Calculated properties

ordered K0.5Na0.5CuSe (P-3m1); DFT-HSE06; average electron effective mass 0.16 m0
Cu2C2N2SeS (Pm), 1 + 1 superlattice; DFT-PBEsol (remark: doubtful); average electron effective mass 1.69 m0
CdMgBeSSe2 (Pmn2_1), m/n superlattice, m = 2, n = 2; mBJ; average electron effective mass 0.28 m0
ordered Sr0.5Ca0.5GeO3 (P4/mmm), m/n superlattice, m = 1, n = 1; DFT-HSE06; average electron effective mass 0.22 m0
ordered Cs0.5Rb0.5AgCdSe2 (P-4m2), m/n superlattice, m = 2, n = 2; MS-PBEl; average electron effective mass 0.20 m0
Pt3Rb2Se4 (Fmmm); MS2; average electron effective mass 0.70 m0
Ga2MgSe4 (P-42m); SCAN; average electron effective mass 0.17 m0
ordered RbZnAs0.5P0.5 (P-6m2), m/n superlattice, m = 1, n = 1; DFT-PBEsol; average electron effective mass 0.07 m0